crystal  space group  case  theory  remark  result
ordered BaAgAs0.5P0.5  No. 187  free holes  r2SCAN+SOC  The undoped crystal's own electrons and holes change the coefficient by 10 μV/K or more up to 10¹⁸ per cm³ at 600 K and up to 10¹⁹ at 900 K, and the second set's often at heavier doping and lower temperature too. Those values hang on the gap, and on giving electrons and holes the same relaxation time. r2SCAN usually makes a gap too narrow. HSE06 gives these bands a gap of 0.74 eV  Seebeck coefficient at 900 K (doping 1e+18 per cm³) 133 μV/K; Seebeck coefficient at 900 K (doping 1e+19 per cm³) 245 μV/K; Seebeck coefficient at 900 K (doping 1e+20 per cm³) 162 μV/K
Ba2HOAt  No. 12  at 300 K  r2SCAN+rVV10  -  lattice thermal conductivity within one 100 nm grain (a) 0.81 W/(m K); lattice thermal conductivity within one 100 nm grain (b) 1.9 W/(m K); lattice thermal conductivity within one 100 nm grain (c) 0.72 W/(m K)
Ba3ZnB5O10(PO4)  No. 31  at 300 K  r2SCAN meta-GGA  -  frequency below which heat is carried (50%) 49 cm-1; frequency below which heat is carried (90%) 369 cm-1
Sr4MnTaO8  No. 65  -  r2SCAN+U  -  volume 14.2 Å³/atom